{"formula": "barium zinc oxide (BaZnO2)", "sg": "Cmcm", "case": "-1.5% biaxial (001) strain at constant perpendicular cell length", "xc": "PET-OMAD-S (machine-learned potential)", "strain energy [meV per atom]": 5.859, "average in-plane stress (σ_xx + σ_yy)/2 (tensile > 0) [GPa]": -4.278}